DFT results

## Mg4Rh2AuCu (R-3m)
HSE12s results
N(E) within ~0.4 eV of E$_F$: 0.318 states/eV per atom

## La$_3$GeS$_2$ (11$\bar{2}$0) (P$\bar{3}$m1), 4.2 Å thick
DFT (LDA) results
remark: doubtful
N(E) within ~0.2 eV of E$_F$: 0.463 states/eV per atom

## CaRhGeSi$_2$ (100) (I4mm), 8.3 Å thick
WC results
remark: doubtful: it includes the strain energy of another functional's geometry
E$_{surf}$: 1.11 J m-2

## Cd$_3$SSe$_2$ (P3m1)
HSE06@PBE results
computed maximum gap around the Fermi energy: 1.455 eV
computed energy gap between occupied and unoccupied states: 1.455 eV

## Y3Au7Ga4 (P-1), Al substituting for Ga (5-fold site), 1 in 8
DFT (r2SCAN) results
substitution energy E$_{sub}$: -0.26 eV

## VCrMnGe (F$\bar{4}$3m)
MACE-MPA-0 (machine-learned potential) results
isotropic aggregate V$_P$: 5.881 km s⁻¹
speed of sound (shear waves, polycrystal): 3.040 km s⁻¹
elastic Debye temperature θ$_D$: 438.6 K

## Rb$_2$SbF$_5$ (001) (Cmcm), 6.8 Å thick
DFT-PBEsol results
E$_{surf}$: 0.20 J m-2

## Ca$_2$In$_2$S$_5$ (P$\bar{3}$m1), 2D slab, 1 ML
r2SCAN+D3(BJ) results
E$_f$: -1.55 eV per atom

## AgHg$_2$BSe$_4$ (I$\bar{4}$)
HSE12 results
electron band mass: 0.09 mₑ

## HfZrTi4N6 (P3m1)
HISS results
N(E) within ~0.4 eV of E$_F$: 0.311 states/eV per atom

## PdPtNi2SiGe (P21/m)
DFT (r2SCAN) results
D$_{calc}$: 10.98 g/cm³
average nearest-neighbor distance ⟨d$_{NN}$⟩: 2.346 Å
lattice parameter a: 6.123 Å
cell length b: 3.592 Å
lattice constant c: 7.149 Å
angle between the a and c axes of the conventional cell: 90.90 °

## HfZrAsP (P6$_3$mc), Na on the Zr site ($\mathrm{Na_{Zr}}$), 1-in-8 replacement
DFT-PBEsol results
remark: doubtful
substitution energy E$_{sub}$: 3.00 eV

## L12 Pt$_3$Ag (Pm$\bar{3}$m)
optB88-vdW results
N(E) within ~0.4 eV of E$_F$: 0.922 states/eV per atom

## CrRh2Te4 (C2/m)
SevenNet-0 (machine-learned potential) results
atomic volume: 23.6 Å³ per atom

## Co$_3$Ga$_2$Ge (Cmmm), As on the Ge site ($\mathrm{As_{Ge}}$), 1-in-4 replacement
optPBE-vdW results
N(E) within ~0.4 eV of E$_F$: 0.567 states/eV per atom
spin polarization near the Fermi level: 10.47 %
net spin magnetisation per cell: 6.561 μ_B
maximum atom-resolved spin moment: 0.594 μ_B

## Cs$_2$K$_2$ZnSb$_2$ (R$\bar{3}$m), Te on the Sb site ($\mathrm{Te_{Sb}}$), 1-in-8 replacement
DFT (r2SCAN) results
substitution energy E$_{sub}$: -0.07 eV